cubic calcium fluoride (CaF$_{2}$) [Fm-3m, cubic], biaxial ε$_{∥}$ = +1%, (111) plane | PBEsol | hole effective mass (harmonic mean over directions): 1.920 m_0 | E$_{strained}$ − E$_{unstrained}$: 0.770 meV atom⁻¹ | mean in-plane stress (negative in compression): 1.291 GPa